rhombohedral Al<sub>4</sub>BN<sub>4</sub>P [R3m]
functional: HSE06
DOS within ~0.2 eV of E<sub>F</sub>: 0.100 states/eV per atom

SnMoSeTe3 [P-6m2]
functional: HSE06
remark: doubtful: it includes the strain energy of another functional's geometry
enthalpy of formation: -0.12 eV atom⁻¹